{"formula": "Mn2CoNiSb2", "sg": "R3m", "xc": "MACE-MPA-0 (machine-learned potential)", "remark": "without LO-TO splitting", "highest optical phonon frequency at Γ [1/cm]": 223}